gas-phase reaction AlH2(hfac) → AlH2 + hfac, hfac: hexafluoroacetylacetonate by r2SCAN+rVV10//PBE0-D3(BJ) (remark: not checked against measurements) → reaction enthalpy at 298 K 567.8 kJ/mol
gas-phase reaction cyclo[C(C(CH3)2)CHCHC(CH2)CHCH] → cyclo[C(C(CH2)(CH3))CHCHC(CH2)CHCH] + H by r2SCAN+rVV10//PBE0-D3(BJ) → reaction enthalpy at 298 K 265.9 kJ/mol
gas-phase reaction RhF5 → RhF4 + F by r2SCAN+rVV10//PBE0-D3(BJ) (remark: not checked against measurements) → reaction enthalpy at 298 K 186.5 kJ/mol
gas-phase reaction MoOCl4 + Si(OCH3)(OSiH3)3 → MoO(CH3O)Cl3 + SiCl(OSiH3)3, second reactant: a molecular model of a methoxy group; surface modeled: silica by PBE0-D3(BJ)//ωB97X-D3(BJ) (remark: not checked against measurements) → reaction enthalpy at 298 K -20.5 kJ/mol
the gas-phase oxidative addition Ir(acac)(cod) + H2 → IrH2(acac)(cod), acac: acetylacetonate, cod: 1,5-cyclooctadiene by r2SCAN-D4//ωB97X-D3(BJ) (remark: the same calculation in ωB97M-V missed its lab check on transition metals' reaction enthalpies) → reaction enthalpy at 298 K -6.2 kJ/mol
gas-phase reaction Ta(OtBu)5 + H2S → Ta(OtBu)4(SH) + tBuOH by r2SCAN-D4//PBE0-D3(BJ) (remark: not checked against measurements) → reaction enthalpy at 298 K 12.4 kJ/mol
gas-phase ligand exchange between BCl3 and Si2H6 to form BHCl2 and SiH3SiH2Cl by r2SCAN-D4//ωB97X-D3(BJ) (remark: not checked against measurements) → reaction enthalpy at 298 K -8.4 kJ/mol
the gas-phase reaction Al(CH3CH(CH3)O)(CH3)2 + HOSiH2OSiH2OH → Al(OSiH2OSiH2OH)(CH3)2 + CH3CH(CH3)OH, second reactant: a molecular model of a pair of neighbouring silanols; surface modeled: silica by PBE0-D3(BJ)//ωB97X-D3(BJ) (remark: not checked against measurements; the new group bends back onto the metal, which a surface may not allow) → reaction enthalpy at 298 K -81.3 kJ/mol
the gas-phase reaction TiH(OMe)3 → Ti(OMe)2 + MeOH by CCSD(T)//PBE0-D3(BJ) (remark: not checked against measurements) → reaction enthalpy at 298 K 282.3 kJ/mol
gas-phase abstraction Rh(acac)(cod) + H → Rh(cyclo[CH2CH2CHCHCH2CHCHCH])(acac) + H2, acac: acetylacetonate, cod: 1,5-cyclooctadiene by r2SCAN-D4//ωB97X-D3(BJ) (remark: the same calculation in ωB97M-V missed its lab check on transition metals' reaction enthalpies) → reaction enthalpy at 298 K -75.9 kJ/mol
Nb((CH3)3CN)(N(CH3)2)3 + H2O → Nb((CH3)3CNH)(N(CH3)2)3(OH) (addition, gas phase) by PBE0-D3(BJ)//ωB97X-D3(BJ) (remark: not checked against measurements) → reaction enthalpy at 298 K -53.9 kJ/mol
gas-phase reaction Al(N(CH3)2)(CH3)2 → Al(CH3N)(CH3)2 + CH3 by optB88-vdW//PBE0-D3(BJ) (remark: not checked against measurements) → reaction enthalpy at 298 K 347.0 kJ/mol
the gas-phase reaction SiH3OCH(CH3)2 → SiHOCH(CH3)2 + H2 by ωB97M-V//PBE0-D3(BJ) (remark: not checked against measurements) → reaction enthalpy at 298 K 172.1 kJ/mol
gas-phase reaction SiH3(NHtBu) → SiH2 + tBuNH2 by ωB97M-V//PBE0-D3(BJ) (remark: not checked against measurements) → reaction enthalpy at 298 K 267.8 kJ/mol, Gibbs energy of reaction at 298 K and 1 bar 222 kJ/mol, Gibbs energy of reaction at 500 K and 1 bar 190 kJ/mol, Gibbs energy of reaction at 700 K and 1 bar 159 kJ/mol
the gas-phase protolysis Si(CH3)3(N(CH3)2) + HCOOH → Si(CH3)2(N(CH3)2)(OCHO) + CH4 by PBE0-D3(BJ)//ωB97X-D3(BJ) → reaction enthalpy at 298 K -112.8 kJ/mol
gas-phase reaction Al(dmap)Cl2 → AlHCl2 + CH3N(CH3)CH2C(CH3)O, dmap: 1-dimethylamino-2-propoxide by optB88-vdW//PBE0-D3(BJ) (remark: not checked against measurements) → reaction enthalpy at 298 K 295.2 kJ/mol
gas-phase oxidative-addition pathway from Ni(CO)3 + CH3OH to NiH(CH3O)(CO)3 by r2SCAN-D4//ωB97X-D3(BJ) (remark: the same calculation in ωB97M-V missed its lab check on transition metals' reaction enthalpies; the path may end in a higher isomer of the product) → reaction enthalpy at 298 K 111.4 kJ/mol
vapor-phase SiH2 insertion into a bond of SiF4 producing SiH2FSiF3 by ωB97M-V//ωB97X-D3(BJ) → reaction enthalpy at 298 K -178.0 kJ/mol, Gibbs energy of reaction at 100 °C and 1 bar -130.0 kJ/mol, Gibbs energy of reaction at 200 °C and 1 bar -116.6 kJ/mol, Gibbs energy of reaction at 300 °C and 1 bar -103.2 kJ/mol, Gibbs energy of reaction at 400 °C and 1 bar -89.9 kJ/mol
the gas-phase reaction CH2CNH → CH2CN + H by PBE0-D3(BJ) → reaction enthalpy at 298 K 294.2 kJ/mol, reaction entropy at 298 K and 1 bar 113 J/(mol K)
the gas-phase reaction MoO2Br2 + SiF(OSiH3)3 → MoO(OSi(OSiH3)3)Br2F, second reactant: a molecular model of a fluoride; surface modeled: silica by PBE0-D3(BJ)//ωB97X-D3(BJ) (remark: not checked against measurements; the new group bends back onto the metal, which a surface may not allow) → reaction enthalpy at 298 K -2.6 kJ/mol
the gas-phase reaction PH2(NEtMe) → PH3 + MeN=CHMe by CCSD(T)//PBE0-D3(BJ) (remark: not checked against measurements) → reaction enthalpy at 298 K 55.5 kJ/mol
the gas-phase abstraction AlH(CH3)2 + OH → AlH(CH2)(CH3) + H2O by ωB97M-V//ωB97X-D3(BJ) → reaction enthalpy at 298 K -79.2 kJ/mol, Gibbs energy of reaction at 100 °C and 1 bar -80.3 kJ/mol, Gibbs energy of reaction at 200 °C and 1 bar -81.1 kJ/mol, Gibbs energy of reaction at 300 °C and 1 bar -81.9 kJ/mol, Gibbs energy of reaction at 400 °C and 1 bar -82.8 kJ/mol
the gas-phase reaction AlMe2Et → AlHMe2 + C2H4 by PBE0-D3(BJ) (remark: not checked against measurements) → reaction enthalpy at 298 K 134.1 kJ/mol, reaction entropy at 298 K and 1 bar 130 J/(mol K)
the gas-phase reaction SiBr(CH3)3 → Si(CH3)3 + Br by ωB97M(2)//PBE0-D3(BJ) (remark: not checked against measurements) → reaction enthalpy at 298 K 425.1 kJ/mol
gas-phase reaction Mo(acac)3 → Mo(acac)2 + acac, acac: acetylacetonate by PBE0-D3(BJ) (remark: not checked against measurements) → reaction enthalpy at 298 K 383.9 kJ/mol, reaction entropy at 298 K and 1 bar 223 J/(mol K)
the gas-phase reaction Ta(NtBu)(OtBu)3 → Ta(NtBu)(OH)(OtBu)2 + Me2C=CH2 by ωB97M(2)//PBE0-D3(BJ) (remark: not checked against measurements) → reaction enthalpy at 298 K 82.6 kJ/mol
gas-phase reaction CH3C(CH2)NCCH2 → CH2CCH2 + CH2CNH by ωB97M-V//PBE0-D3(BJ) (remark: not checked against measurements) → reaction enthalpy at 298 K 131.0 kJ/mol
gas-phase reaction BiH2(NHtBu) → BiH2(NH2) + Me2C=CH2 by ωB97M-V//PBE0-D3(BJ) in PySCF (remark: not checked against measurements) → reaction enthalpy at 298 K 64.3 kJ/mol
gas-phase reaction SiMe3(NHSiMe3) + HF → SiMe3F + SiMe3(NH2) by ωB97M-V//PBE0-D3(BJ) (remark: not checked against measurements) → reaction enthalpy at 298 K -79.9 kJ/mol, Gibbs energy of reaction at 298 K and 1 bar -90 kJ/mol, Gibbs energy of reaction at 500 K and 1 bar -98 kJ/mol, Gibbs energy of reaction at 700 K and 1 bar -107 kJ/mol
gas-phase reaction ScH3 + H2O → ScH2(OH) + H2 by r2SCAN-D4//PBE0-D3(BJ) (remark: not checked against measurements) → reaction enthalpy at 298 K -198.4 kJ/mol
gas-phase ligand exchange Ir(acac)(cod) + AlH3 → IrH(cod) + AlH2(acac), acac: acetylacetonate, cod: 1,5-cyclooctadiene by r2SCAN-D4//ωB97X-D3(BJ) (remark: not checked against measurements) → reaction enthalpy at 298 K -66.7 kJ/mol
gas-phase reaction Sb(NEtMe)3 → SbH(NEtMe)2 + MeN=CHMe by CCSD(T)//PBE0-D3(BJ) (remark: not checked against measurements) → reaction enthalpy at 298 K 88.6 kJ/mol